Calculated properties

When the reactant complex of the gas-phase abstraction Ru(cymene)(chd) + OH → Ru(cyclo[C(CH(CH3)2)CHCHC(CH2)CHCH])(chd) + H2O (doublet; chd: 1,3-cyclohexadiene, cymene: p-cymene) is calculated with ωB97M-V//ωB97X-D3(BJ) (remark: not checked against measurements), the enthalpy minus the summed enthalpies of the isolated reactants, all at 298 K is -136.5 kJ/mol.
When the reactant complex of the gas-phase reaction Ru(cyclo[CHCHCHCHN])(EtCp) + Si(OH)(NH2)3 → Ru(OSi(NH2)3)(EtCp) + cyclo[CHCHCHCHNH] (singlet; second reactant: a molecular model of a silanol on nitride; surface modeled: silicon nitride) is calculated with PBE0-D3(BJ)//ωB97X-D3(BJ) (remark: not checked against measurements), the enthalpy minus the summed enthalpies of the isolated reactants, all at 298 K is -46.5 kJ/mol.
We ran ωB97M-V//ωB97X-D3(BJ) on the reactant complex (RC) of the oxidative addition Ni(PF3)3(g) + H2O(g) → NiH(OH)(PF3)3(g) (spin-zero state) (remark: not checked against measurements) and found that its enthalpy minus the summed enthalpies of the isolated reactants, all at 298 K is -48.5 kJ/mol.
We ran ωB97M-V//ωB97X-D3(BJ) on the reactant complex of the gas-phase ligand exchange IrCp(CO)2 + Al(CH3)3 → Ir(CH3)(CO)2 + Al(CH3)2Cp (spin-zero state) (remark: not checked against measurements) and found that its enthalpy minus the summed enthalpies of the isolated reactants, all at 298 K is -66.4 kJ/mol.
We ran r2SCAN-D4//ωB97X-D3(BJ) on the product complex of the gas-phase protolysis Rh(Me-amd)(CO)2 + HCOOH → Rh(HCOO)(CO)2 + HMe-amd (singlet; HMe-amd: N,N'-dimethylacetamidine, Me-amd: N,N'-dimethylacetamidinate) (remark: not checked against measurements) and found that its enthalpy minus the summed enthalpies of the isolated reactants, all at 298 K is -99.6 kJ/mol.
When the pre-reaction adduct for gas-phase formation of Si(OCH3)2(CH2CH2CH3)(OSiH2OSiH2OH) and CH3OH from Si(OCH3)3(CH2CH2CH3) and HOSiH2OSiH2OH (singlet; path: proton relay through the neighboring OH; second reactant: a molecular model of a pair of neighbouring silanols; surface modeled: silica) is calculated with ωB97M-V//ωB97X-D3(BJ) (remark: not checked against measurements), the enthalpy minus the summed enthalpies of the isolated reactants, all at 298 K is -57.2 kJ/mol.
When the reactant complex for HN(CH3)2 + cyclo[OSiH2OSiH2OSiH2] → CH3N(CH3)SiH2OSiH2OSiH2OH in the gas phase (singlet; second reactant: a molecular model of a siloxane ring of three Si; surface modeled: silica) is calculated with PBE0-D3(BJ)//ωB97X-D3(BJ) (remark: not checked against measurements), the enthalpy minus the summed enthalpies of the isolated reactants, all at 298 K is -34.3 kJ/mol.
We ran PW6B95-D3(BJ)//ωB97X-D3(BJ) on the reactant complex of the gas-phase protolysis MoH2Cp2 + HCl → MoHCp2Cl + H2 (singlet) (remark: not checked against measurements) and found that its enthalpy minus the summed enthalpies of the isolated reactants, all at 298 K is -32.8 kJ/mol.
When the product complex for the gas-phase protonolysis reaction MoOF4 + HI → MoOF3I + HF (spin-zero state) is calculated with PBE0-D3(BJ)//ωB97X-D3(BJ) (remark: not checked against measurements), the enthalpy minus the summed enthalpies of the isolated reactants, all at 298 K is -8.3 kJ/mol.
When an intermediate local minimum on the potential energy surface for the gas-phase addition OsO4 + BH3 → OsH(O)3(BH2O) (total spin 0, having both the existing and the new bonds) is calculated with ωB97M-V//ωB97X-D3(BJ) (remark: not checked against measurements), the enthalpy minus the summed enthalpies of the isolated reactants, all at 298 K is -29.5 kJ/mol.
When the product complex of the gas-phase protolysis Ir(acac)(CO)2 + HCl → IrCl(CO)2 + Hacac (singlet; Hacac: acetylacetone (enol), acac: acetylacetonate) is calculated with PW6B95-D3(BJ)//ωB97X-D3(BJ) (remark: not checked against measurements), the enthalpy minus the summed enthalpies of the isolated reactants, all at 298 K is -40.6 kJ/mol.
We ran r2SCAN-D4//ωB97X-D3(BJ) on the reactant complex of the gas-phase reaction MoH2Cp2 + Si(OH)(NH2)3 → MoH(OSi(NH2)3)Cp2 + H2 (singlet; second reactant: a molecular model of a silanol on nitride; surface modeled: silicon nitride) (remark: not checked against measurements) and found that its enthalpy minus the summed enthalpies of the isolated reactants, all at 298 K is -36.3 kJ/mol.
We ran PBE0-D3(BJ)//ωB97X-D3(BJ) on the product complex of the gas-phase silylation MoO2(acac)2 + Si2H6 → MoO2(SiH3)(acac) + SiH3OC(CH3)(CHC(CH3)(O)) (singlet; acac: acetylacetonate) (remark: not checked against measurements) and found that its enthalpy minus the summed enthalpies of the isolated reactants, all at 298 K is 11.2 kJ/mol.
We ran PW6B95-D3(BJ)//ωB97X-D3(BJ) on the reactant complex of the gas-phase abstraction Ni(acac)2 + H → Ni(CH3C(O)CHC(CH2)O)(acac) + H2 (quartet; acac: acetylacetonate) (remark: not checked against measurements; a ground state's spin is unsure) and found that its enthalpy minus the summed enthalpies of the isolated reactants, all at 298 K is -1.7 kJ/mol.
We ran PBE0-D3(BJ)//ωB97X-D3(BJ) on an intermediate of the gas-phase oxidative addition CoCp(CO) + Si2H6 → Co(SiH3)2Cp(CO) (triplet, with both the old and the new bonds) (remark: not checked against measurements) and found that its enthalpy minus the summed enthalpies of the isolated reactants, all at 298 K is -37.8 kJ/mol.
We ran r2SCAN-D4//ωB97X-D3(BJ) on the reactant complex of the gas-phase reaction Si(CH3)3(N(CH3)2) + SiF(OH)(OSiH3)2 → Si(CH3)3(OSiF(OSiH3)2) + HN(CH3)2 (singlet; second reactant: a molecular model of a silanol beside a fluoride; surface modeled: silica) (remark: not checked against measurements) and found that its enthalpy minus the summed enthalpies of the isolated reactants, all at 298 K is -53.9 kJ/mol.
When the product complex of the gas-phase protolysis Rh(acac)(cod) + HI → Rh(cod)I + Hacac (singlet; Hacac: acetylacetone (enol), acac: acetylacetonate, cod: 1,5-cyclooctadiene) is calculated with PBE0-D3(BJ)//ωB97X-D3(BJ) (remark: not checked against measurements), the enthalpy minus the summed enthalpies of the isolated reactants, all at 298 K is -79.2 kJ/mol.
When the reactant complex of the gas-phase reaction Hf(N(CH3)2)3Cp + cyclo[NHSiH2NHSiH2] → Hf(cyclo[NSiH2NHSiH2])(N(CH3)2)2Cp + HN(CH3)2 (singlet; second reactant: a molecular model of a silazane ring of two Si; surface modeled: silicon nitride) is calculated with PW6B95-D3(BJ)//ωB97X-D3(BJ) (remark: not checked against measurements; a structure keeps a stray imaginary mode), the enthalpy minus the summed enthalpies of the isolated reactants, all at 298 K is -57.5 kJ/mol.
We ran PBE0-D3(BJ)//ωB97X-D3(BJ) on the product complex for the gas-phase abstraction reaction MoO2F2 + H → MoO2F + HF (spin-1/2 state) (remark: not checked against measurements) and found that its enthalpy minus the summed enthalpies of the isolated reactants, all at 298 K is -56.2 kJ/mol.
When the pre-reactive complex for gas-phase ligand exchange between SiH2Cl2 and AlI3 to form SiHCl2I and AlHI2 (spin-zero state) is calculated with ωB97M-V//ωB97X-D3(BJ) (remark: not checked against measurements), the enthalpy minus the summed enthalpies of the isolated reactants, all at 298 K is -36.0 kJ/mol.
We ran r2SCAN-D4//ωB97X-D3(BJ) on the reactant complex of the gas-phase abstraction Pt(acac)2 + H → Pt(CH3C(O)CHC(CH2)O)(acac) + H2 (doublet; acac: acetylacetonate) (remark: not checked against measurements) and found that its enthalpy minus the summed enthalpies of the isolated reactants, all at 298 K is -69.3 kJ/mol.
When the pre-reaction complex for the gas-phase abstraction reaction MoO2F2 + CH3 → MoO2F + CH3F (spin-1/2 state) is calculated with ωB97M-V//ωB97X-D3(BJ) (remark: not checked against measurements), the enthalpy minus the summed enthalpies of the isolated reactants, all at 298 K is -7.8 kJ/mol.
We ran PBE0-D3(BJ)//ωB97X-D3(BJ) on an intermediate in the gas-phase ligand-exchange reaction TiF4 + AlH(CH3)2 → TiHF3 + Al(CH3)2F (total spin 0, having both the existing and the new bonds) (remark: not checked against measurements) and found that its enthalpy minus the summed enthalpies of the isolated reactants, all at 298 K is -96.5 kJ/mol.
We ran PBE0-D3(BJ)//ωB97X-D3(BJ) on the gas-phase SiF4 + AlH(CH3)2 ligand-exchange product complex before dissociation into SiHF3 and Al(CH3)2F (spin-zero state) (remark: not checked against measurements) and found that its enthalpy minus the summed enthalpies of the isolated reactants, all at 298 K is -87.5 kJ/mol.
When an intermediate in the gas-phase ligand-exchange reaction MoBr4 + BH3 → MoHBr3 + BH2Br (2S + 1 = 3, old and new bonds coexisting) is calculated with PBE0-D3(BJ)//ωB97X-D3(BJ) (ωB97X-V for some structures) (remark: not checked against measurements), the enthalpy minus the summed enthalpies of the isolated reactants, all at 298 K is -87.1 kJ/mol.
When the pre-reactive complex for gas-phase ligand exchange between CuCl and BH3 to form CuH and BH2Cl (spin-zero state) is calculated with PW6B95-D3(BJ)//ωB97X-D3(BJ) (remark: not checked against measurements), the enthalpy minus the summed enthalpies of the isolated reactants, all at 298 K is -102.9 kJ/mol.
We ran PBE0-D3(BJ)//ωB97X-D3(BJ) on the pre-reactive complex for gas-phase ligand exchange between Rh(CH2CHCH2)(CO)2 and Si2H6 to form RhH(CO)2 and CH2CHCH2SiH2SiH3 (spin-zero state) (remark: not checked against measurements) and found that its enthalpy minus the summed enthalpies of the isolated reactants, all at 298 K is -49.5 kJ/mol.
When the reactant complex of the gas-phase ligand exchange Ni(acac)2 + AlCl3 → Ni(acac)Cl + Al(acac)Cl2 (triplet; acac: acetylacetonate) is calculated with PBE0-D3(BJ)//ωB97X-D3(BJ) (remark: not checked against measurements; a ground state's spin is unsure), the enthalpy minus the summed enthalpies of the isolated reactants, all at 298 K is -162.6 kJ/mol.
When the pre-reactive complex in the gas-phase insertion reaction of MoOCl4 with SiCl2 to give MoO(SiCl3)Cl3 (spin-zero state) is calculated with PBE0-D3(BJ)//ωB97X-D3(BJ) (remark: not checked against measurements), the enthalpy minus the summed enthalpies of the isolated reactants, all at 298 K is -41.7 kJ/mol.
We ran PBE0-D3(BJ)//ωB97X-D3(BJ) on an intermediate of the gas-phase ligand exchange NiCp2 + Al(CH3)3 → Ni(CH3)Cp + Al(CH3)2Cp (2S + 1 = 3, old and new bonds coexisting) (remark: not checked against measurements) and found that its enthalpy minus the summed enthalpies of the isolated reactants, all at 298 K is 3.8 kJ/mol.
When the post-reaction complex for the gas-phase silyl transfer WBr5 + Si2H6 → W(SiH3)Br4 + SiH3Br (spin-1/2 state) is calculated with ωB97M-V//ωB97X-D3(BJ) (remark: not checked against measurements; strong spin-orbit coupling is left out), the enthalpy minus the summed enthalpies of the isolated reactants, all at 298 K is -57.0 kJ/mol.
We ran r2SCAN-D4//ωB97X-D3(BJ) on the pre-reaction complex for the gas-phase abstraction reaction MoO2Br2 + CH3 → MoO2Br + CH3Br (spin-1/2 state) (remark: not checked against measurements) and found that its enthalpy minus the summed enthalpies of the isolated reactants, all at 298 K is -6.1 kJ/mol.